DFT results

[transition-state theory on optB88-vdW//r2SCAN+rVV10 (no better than guessing on published processes)] adsorbate-free W(110) against non-crystalline Si3N4 with 4.3 NH2 and 4.3 NH per square nanometre, initial uptake of HfI4 after the inhibitor trimethoxy(propyl)silane (100 Pa; a full layer wherever it stays), precursor partial pressure 10 Pa (remark: r2SCAN+rVV10 missed its lab check on sticking probabilities; first steps on ideal surfaces, not a film's selectivity; one patch of a glass that a learned potential made; the limits are for a further step that takes 1 s or no time; the slab has a lower form; this approach missed its lab check on selectivity): lower bound on log10 of the ratio of uptake rates, W(110) to Si3N4, at 150 °C = -5.5, upper bound on log10 of the uptake-rate ratio, W(110) to Si3N4, at 150 °C = -2.7